Simulation summary

We ran DFT (r2SCAN) on interstitial In near a-SiO2 on a-InGaZnO4, model 2 (0.6 Å into the amorphous SiO2 from interface 1, bonded to 6 O at charge +3, bonded to 6 O at charge +1, Fermi level at the VBM of amorphous InGaZnO4, against tetragonal In) (remark: one site in one model; includes a wider rearrangement of the stack; not converged with the cell's size; not checked against measurements) and found that its ΔEf, charge state +3 is -5.04 eV.
When lead on the zinc site in cubic ZnTe (F-43m) (dopant-favourable growth limit, (Δμ_Pb, Δμ_Zn) = (-0.97, -1.07) eV with respect to the elements) is calculated with r2SCAN+rVV10 with HSE06 band edges (remark: not checked against measurements), the energy of formation for net charge +2 with the electron chemical potential at the VBM is 0.72 eV, the energy of formation for net charge +1 with the electron chemical potential at the VBM is 0.82 eV, the energy of formation for net charge 0 with the electron chemical potential at the VBM is 1.50 eV, the energy of formation for net charge -1 with the electron chemical potential at the VBM is 4.04 eV, the energy of formation for net charge -2 with the electron chemical potential at the VBM is 6.48 eV and the formation energy ΔEf with the Fermi level at the center of the bandgap is 1.50 eV.